Calculated properties

Calculations on V₅Ru₄Ni in P4/mmm, tetragonal with LAK yield a N(E) within ~0.2 eV of EF of 1.289 states/eV per atom.

With GGA-PBEsol, we obtain for EuMg₂Au₂ in I4/mmm, tetragonal a N(E) within ~0.2 eV of EF of 1.133 states/eV per atom, a spin polarisation near the Fermi level of 55.89 % and a highest spin magnetic moment among all atomic sites of 6.548 μB.

Calculations on Ta₃W₅ in R32, rhombohedral with HSE yield a N(E) within ~0.2 eV of EF of 0.526 states/eV per atom.

Calculations on YCu in Cmcm (on the lattice of YAu) with AM05 yield a N(E) within ~0.2 eV of EF of 0.917 states/eV per atom and a mean magnitude of the group velocity on the Fermi surface of 2.848 10⁵ m/s.

With SG4, we obtain for In₅Sn₂ in C2/m, monoclinic (remark: doubtful) a N(E) within ~0.2 eV of EF of 0.458 states/eV per atom.

Calculations on L12 PdCu3 in Pm-3m (+2% uniaxial strain along [001]) with LDA yield a N(E) within ~0.2 eV of EF of 0.390 states/eV per atom and a mean magnitude of the group velocity on the Fermi surface of 6.769 10⁵ m/s.

With GGA-PBEsol, we obtain for Au4Zn2Al in I4/mmm (+2.4% biaxial strain in the (001) plane) a N(E) within ~0.2 eV of EF of 0.298 states/eV per atom and an avg. in-plane stress (+ = tension) of 0.464 GPa.

Calculations on La₂CuAu₃In₄ in P4̄m2, tetragonal with r²SCAN (remark: doubtful) yield a N(E) within ~0.2 eV of EF of 0.521 states/eV per atom.

Calculations on anti-CdI2-type Ti₂O in P3̄m1, trigonal (-2% [11̄00] uniaxial strain) with GFN1-xTB (tight binding) yield a N(E) within ~0.2 eV of EF of 2.289 states/eV per atom, a mean magnitude of the group velocity on the Fermi surface of 0.786 10⁵ m/s, a strain-induced change in total energy of 2.839 meV per atom and a longitudinal stress in uniaxial tension (+) or compression (−) of -3.772 GPa.

Calculations on MnFeGe in Pmmn (+1.6% biaxial strain in the (001) plane) with r²SCAN yield a N(E) within ~0.2 eV of EF of 0.517 states/eV per atom, a spin polarisation near the Fermi level of -35.92 %, a highest spin magnetic moment among all atomic sites of 3.489 μB, an orbital magnetic moment μL of the most magnetic species of 0.017 μB, a strain-induced change in total energy of 3.705 meV per atom and an avg. in-plane stress (+ = tension) of 2.501 GPa.

With MS-B86bl, we obtain for ordered TaGa₀.₇₅Al₀.₂₅ in Pmm2, orthorhombic a N(E) within ~0.2 eV of EF of 0.229 states/eV per atom.

Calculations on Sc₃O in P6₃22, hexagonal with WC yield a N(E) within ~0.2 eV of EF of 1.439 states/eV per atom.

With MS2, we obtain for SnGe₂STe₂ in P3̄m1, trigonal a N(E) within ~0.2 eV of EF of 0.033 states/eV per atom.

Calculations on Sc₅IrIn₄ in P4/mmm, tetragonal ((001)-plane biaxial strain: +1%, cell clamped out of plane) with GGA-PBEsol yield a N(E) within ~0.2 eV of EF of 0.813 states/eV per atom, a strain-induced change in total energy of 1.924 meV per atom and an avg. in-plane stress (+ = tension) of 1.634 GPa.

Calculations on TaPtS₄ in P2/m, monoclinic with LDA yield a N(E) within ~0.2 eV of EF of 0.550 states/eV per atom.

Calculations on Sn₃Zn₂Te₅ in R3̄m, rhombohedral (in the unit cell of Pb₃Zn₂Te₅) with WC yield a N(E) within ~0.2 eV of EF of 0.153 states/eV per atom.